Simulation summary

At the r2SCAN+rVV10 level, an SnS-type monolayer of SnSiSe2 (Si and Se above, Sn and Se below) (second-lowest form kept from a search in a 2×2 cell, on the polar form's lattice, space group P1) (remark: not checked against measurements; only roughly relaxed, and may have returned to the polar or another known form) shows a magnitude of the dipole potential step across it of 0.59 V and a thickness between the outermost atomic planes of 3.37 angstrom.

According to r2SCAN+rVV10, 2D GeTe (monolayer, SnS prototype) (lowest form kept from a search in a 2×2 cell, on the polar form's lattice, space group Pmn21) (remark: not checked against measurements; only roughly relaxed, and may have returned to the polar or another known form) has a magnitude of the dipole potential step across it of 0.00 V and a thickness between the outermost atomic planes of 2.94 angstrom.

At the r2SCAN+rVV10 level, Janus monolayer SiGeSe2 of SnS type with Si–Se in the top sublayer and Ge–Se in the bottom sublayer (lowest of a structure search in a 2×2 supercell, clamped to the polar lattice, symmetry P1) (remark: not checked against measurements; only roughly relaxed, and may have returned to the polar or another known form) shows a magnitude of the dipole potential step across it of 0.41 V and a thickness between the outermost atomic planes of 3.51 angstrom.